Simulation summary

We ran WC on Rh5RuAl6 [Cmmm, no. 65] and found that its average DOS within approximately ±0.4 eV of the Fermi level is 0.179 states/eV per atom.